Computed values

Crystal & System & Method & Remark & Quadrupole coupling C_Q of ²H [MHz] & Field-gradient asymmetry η \\
\hline
amorphous In₂O₃ (a-In₂O₃) & H atom (neighbours In at 1.83 Å (which has 5 O), In at 1.96 Å (5 O); nearest O at 2.52 and 2.53 Å) at an O vacancy with one H 3.3 Å away (charge -1; as H on metal; the missing O was bonded to 3 In; the metals nearest to the vacant site are In at 1.4 Å, In at 1.9 Å, In at 2.3 Å, In at 3.1 Å and In at 3.8 Å) & HSE06 on r²SCAN geometries & such values missed their lab check, which had only other elements; a learned potential made the glass; metals trap two of the electrons, and in HSE06 such forms are almost never as stable as charge +1 & 0.065 & 0.23 \\